Calculated properties

- 4H-SiC, vanadium substituting for Si, 4H polytype, charge 0, spin 1/2, on the quasi-cubic site of Si, about Cs symmetry, nucleus: Si with 4 C at 1.87 to 1.89 Å, 3.09 Å from the atom with the most spin, mean of 2 alike, the lower in isotropic coupling's size of 2 such: DD-PBE0 on HSE06 geometries integrated spin magnetization in the atom's Voronoi volume 0.000 electrons